Calculated properties

Compound & Symmetry & Case & Method & Remark & Result \\
\hline
intermetallic RhPt & I4₁/amd & (110) surface plane, 6.8 Å thick film & OFR2 & - & N(E) within ~0.2 eV of EF 1.730 states/eV per atom \\
tungsten cobalt germanide WCoGe & P6̄2m & (101̄0) surface plane, 20.7 Å thick film & HSE12s & doubtful: the cells may be in different spin or electronic states, so their differences needn't come from the stated change & N(E) within ~0.2 eV of EF 0.362 states/eV per atom; spin polarisation near the Fermi level 8.49 %; largest single-site spin moment (m_max) 1.998 μ_B \\
intermetallic FeCo₂Al₃ & P4/mmm & (101) surface plane, 8.0 Å thick film & GGA-PBEsol & - & N(E) within ~0.2 eV of EF 0.632 states/eV per atom; spin polarisation near the Fermi level -33.64 %; largest single-site spin moment (m_max) 1.852 μ_B \\
intermetallic V₃Al & Cmmm & (010) surface plane, 4.2 Å thick film & HSE & - & N(E) within ~0.2 eV of EF 0.743 states/eV per atom \\
niobium selenide Nb₂Se₃ & P3m1 & free-standing 2D crystal, number of layers: 3 & DFT-LDA & - & N(E) within ~0.2 eV of EF 0.493 states/eV per atom \\
strontium mononitride & C2/m & (001) surface plane, 19.9 Å thick film & GGA-PBEsol & - & N(E) within ~0.2 eV of EF 0.584 states/eV per atom \\
intermetallic TiAuAl & P6₃/mmc & - & r²SCAN & - & N(E) within ~0.2 eV of EF 0.863 states/eV per atom \\
intermetallic CaAu₂GaAl & P4/nmm & (100) surface plane, 4.3 Å thick film & optPBE-vdW & doubtful & N(E) within ~0.2 eV of EF 0.470 states/eV per atom \\
Pt4CuAl3 & Fmmm & (100) surface, 9.9 Å film & HSE & doubtful & N(E) within ~0.2 eV of EF 0.311 states/eV per atom \\
SrMgPd2Ga & I-4m2 & - & GGA-PBEsol & - & N(E) within ~0.2 eV of EF 0.454 states/eV per atom; Hill-averaged shear modulus GH 22.47 GPa; Young's modulus (Voigt–Reuss–Hill average) 61.14 GPa; C11 96.86 GPa; C12 48.87 GPa; C13 67.07 GPa \\
calcium zinc germanide CaZn₃Ge₂ & C2/m & (110) surface plane, 7.8 Å thick film & HSE & - & N(E) within ~0.2 eV of EF 0.187 states/eV per atom \\
intermetallic BaMgGa₃ & I4̄m2 & - & r²SCAN & - & N(E) within ~0.2 eV of EF 0.342 states/eV per atom; Hill-averaged shear modulus GH 33.88 GPa; Young's modulus (Voigt–Reuss–Hill average) 82.04 GPa; C11 79.66 GPa; C12 33.27 GPa; C13 30.27 GPa \\
intermetallic Cu₃Sn & Pm3̄m & (111) surface plane, 6.6 Å thick film & r²SCAN & doubtful & N(E) within ~0.2 eV of EF 0.303 states/eV per atom \\
Nb₂CuCS₂ & P3m1 & (112̄0) surface plane, 10.0 Å thick film & HSE & - & N(E) within ~0.2 eV of EF 0.208 states/eV per atom \\
intermetallic YAu₂Al₂ & I4/mmm & (100) surface plane, 6.1 Å thick film & DFT-LDA & - & N(E) within ~0.2 eV of EF 0.707 states/eV per atom \\
platinum palladium boride Pt₂PdB & Cmcm & (100) surface plane, 5.1 Å thick film & HSE12s & - & N(E) within ~0.2 eV of EF 0.321 states/eV per atom \\
SrRh₂SiAs & I4mm & (100) surface plane, 6.2 Å thick film & HSE & - & N(E) within ~0.2 eV of EF 0.333 states/eV per atom \\
intermetallic NbRu₅ & Cmmm & - & vdW-DF3-opt1 & - & N(E) within ~0.2 eV of EF 1.058 states/eV per atom \\
La5AgIn4 & P4/mmm & (110) surface, 7.8 Å film & HSE & - & N(E) within ~0.2 eV of EF 0.911 states/eV per atom \\
C14 Laves phase TiCr₂ & - & (101̄0) surface plane, 4.2 Å thick film & DFT-LDA & - & N(E) within ~0.2 eV of EF 1.545 states/eV per atom \\
scandium zinc aluminum silicide Sc₃ZnAl₃Si₂ & P6̄2m & (101̄0) surface plane, 11.6 Å thick film & GGA-PBEsol & - & N(E) within ~0.2 eV of EF 0.399 states/eV per atom \\
intermetallic TaRh₃ & P6₃/mmc & - & GGA-PBEsol & - & N(E) within ~0.2 eV of EF 0.646 states/eV per atom \\
Y2Pd2Al & P4/mbm & (101) surface, 11.7 Å film & r²SCAN & - & N(E) within ~0.2 eV of EF 0.614 states/eV per atom \\
Y₃CTe & Cmcm & (100) surface plane, 7.6 Å thick film & r²SCAN & doubtful: the average over energy may be far from the value at the Fermi level itself, and can even change the other way & N(E) within ~0.2 eV of EF 0.491 states/eV per atom \\